First-principles data

- non-crystalline SiO2 carrying 4.1 OH per nm² of surface, C atom (in C4H13N2Si; bonded to 3 H and N; one of 4 alike) of the adsorbed product of the step O-H* + SiH(NMe2)3 → O-SiH(NMe2)2* + HNMe2, surface coverage 0.69 nm⁻²: HSE06 ΔSCF on r2SCAN+rVV10 geometries (remark: not checked against measurements; one small patch, and a learned potential made the glass; the surface is metastable, as it has a lower form; the product may have lower forms) C 1s core-level shift relative to C bonded to 3 H and N in gas-phase SiH(NMe2)3 0.20 eV